DFT results

Compound, Symmetry, Theory, Result
SrAl3, P63/mmc, r²SCAN, Re ε_r at 633 nm wavelength -3.9; imaginary part of the dielectric function at 633 nm 22
La₄Ni₄Bi₃Sb₅, No. 115, r2SCAN+rVV10, "ε″ (interband, 3 eV) 9.8; ε″ (interband, 5 eV) 9.8"
Rb₄AuI₂Br, No. 10, r2SCAN+rVV10, energy above the convex hull 35 meV atom⁻¹; atomization energy per atom 2.82 eV atom⁻¹; theoretical density 4.09 g/cc; heat of formation with spin-orbit effects included -1.357 eV atom⁻¹
Ba₃Au₂Zn₂P₄, No. 164, r²SCAN, elastic constant C11 115 GPa; elastic constant C12 34.5 GPa; elastic constant C13 41.9 GPa; elastic constant C33 105 GPa; elastic constant C44 35.1 GPa; elastic constant C14 -2.9 GPa
CsNa₂BiCl₆, No. 146, r2SCAN+rVV10, energy above the convex hull 35 meV atom⁻¹; atomization energy per atom 3.18 eV atom⁻¹; theoretical density 3.42 g/cc; heat of formation with spin-orbit effects included -1.786 eV atom⁻¹
K₃Sr₂UO₆, No. 12, r2SCAN+U, U atomic magnetic moment μ(U) 0.91 μ_B
Sr₂YNbO₆, No. 225, r²SCAN, energy above the convex hull 69 meV atom⁻¹; atomization energy per atom 6.44 eV atom⁻¹; theoretical density 5.18 g/cc
C₁₇H₁₆F₂O₂, No. 2, r2SCAN+rVV10 shifted to the HSE06 gap, direct-transition absorption onset at α = 1 × 10⁴ cm⁻¹ 4.56 eV; calculated energy difference ΔE (absorption onset minus band gap) 0.07 eV; direct-transition absorption onset at α = 10 × 10⁴ cm⁻¹ 4.64 eV; direct contribution to the absorption coefficient at 589 nm 0.00 per μm; limiting efficiency of a 0.5-micrometre-thick solar cell based on the direct absorption spectrum 0.0 %
BaCu2HfSe4, I222, r2SCAN+rVV10, dE_g/dP -138 meV/GPa; calculated V(dE_g/dV) 4.39 eV; calculated logarithmic volume derivative of the minimum direct bandgap 3.15 eV; K 31.9 GPa
Hf₂TiInN, No. 123, r²SCAN, bare Drude plasma energy 1.84 eV; lowest bulk plasmon energy 16.40 eV; solar absorptance α_s (opaque) 48 %; T_lum (film thickness 10 nm) 23 %; hyperbolic spectral bandwidth Δ(ħω) 0.00 eV; average interband ε₂ between 800 and 2500 nm 33
FeCu₅Au₆, No. 71, r²SCAN, nearest-neighbour Cu–Au distance 2.66 Å; nearest-neighbour Fe–Au distance 2.68 Å
Ba₂Pd₄GaAs₃, No. 115, r²SCAN, Ba 5d projected DOS at the Fermi level (states/eV per Ba atom) 0.52; Pd 4d projected DOS at the Fermi level (states/eV per Pd atom) 0.44; Ga 4s projected DOS at the Fermi level (states/eV per Ga atom) 0.13; Ga 4p projected DOS at the Fermi level (states/eV per Ga atom) 0.72; As 4s projected DOS at the Fermi level (states/eV per As atom) 0.049; As 4p projected DOS at the Fermi level (states/eV per As atom) 0.66
MoRh₂Zn, No. 123, r²SCAN, cell volume per atom 13.9 Å3/atom
SrYMgIn, No. 99, r²SCAN, cell volume per atom 30.6 Å3/atom
Lu₂OsPd, No. 123, r²SCAN, R(450 nm) 47 %; R(550 nm) 52 %; R(633 nm) 52 %; R(650 nm) 53 %
C₁₄H₁₂CuN₄O₄, No. 15, r2SCAN+rVV10, K_0 21 GPa
C9H12CuN4O4, P-1, HSE, calculated lowest direct bandgap 3.95 eV
Fe₃O₂(BO₃), No. 55, HSE, calculated bandgap energy 1.55 eV
Sc6P2S, P21/c, r²SCAN, CIE 1976 lightness 67; CIELAB a* 1; b* 4; CIELAB chroma C* 5
CsGaMo2O8, P-3m1, r2SCAN shifted to the HSE06 gap, n_∞ 1.81; optical permittivity ε_opt 3.28; RI at 589 nm 1.85; long-wavelength Δn 0.024; refractive-index anisotropy at 589 nm 0.025; Abbe number 32
K₂AgCl₂F₂, No. 64, r2SCAN shifted to the HSE06 gap, refractive index along the a axis at 589 nm 2.03; RI at 589 nm (along b) 2.52; refractive index n in the crystallographic c direction at λ = 589 nm 2.56
Hf₅Ge₂Sb₂, No. 64, r²SCAN, Hf 5d orbital occupancy per atom 3.2; centroid of the occupied Hf 5d PDOS (E_F = 0) -2.55 eV; Ge 4s orbital occupancy per atom 1.2; centroid of the occupied Ge 4s PDOS (E_F = 0) -9.68 eV; Ge 4p orbital occupancy per atom 3.0; centroid of the occupied Ge 4p PDOS (E_F = 0) -3.70 eV
LaCu3Ga2, P63/mmc, r²SCAN, nearest-neighbour Cu–Ga distance 2.43 Å; Cu–Cu nearest-neighbor distance 2.61 Å; nearest-neighbour La–Ga distance 3.17 Å
Rb₂CoBr₂F₂, No. 12, r2SCAN+U+rVV10, magnitude of e²qQ/h at the Co site 102 MHz; frequency of the uppermost Co NQR line 21.7 MHz; Br-site V_zz -10.2 ×10²¹ V/m²; asymmetry parameter η of the Br EFG tensor 0.57; magnitude of e²qQ/h at the Br site 75.9 MHz; frequency of the uppermost Br NQR line 40.0 MHz
Ni₂ScTaO₆, No. 146, r2SCAN+U, Ni spin moment magnitude (with SOC) 1.67 μ_B
Ti₅AlSn₂, No. 140, r²SCAN, ΔH_f -0.41 eV atom⁻¹
Rb₃HSe₂O₈, No. 15, r2SCAN+SOC, r2SCAN-calculated gap including spin-orbit effects 4.71 eV
CrRh₂Se₄, No. 12, r²SCAN, DOS at E_F 0.24 per eV per atom
Ba₂Pd₃CuGa₄, No. 115, r²SCAN, DOS at E_F 0.50 per eV per atom
PbFe₂O(BO₃)₂, No. 155, r2SCAN+U, Fe spin moment magnitude (with SOC) 3.68 μ_B
Ca2Pd4Bi3, Cmce, r²SCAN, Ca-site V_zz 1.78 ×10²¹ V/m²; asymmetry parameter η of the Ca EFG tensor 0.68; magnitude of e²qQ/h at the Ca site 1.76 MHz; frequency of the uppermost Ca NQR line 0.359 MHz
C₆H₁₀N₈O₁₂Sr, No. 15, r2SCAN+rVV10, shear modulus G 11.3 GPa; Young's modulus (Y) 30.2 GPa; Poisson's ratio 0.33; theoretical density 2.19 g/cc; K 27.0 GPa; universal anisotropic index 2.8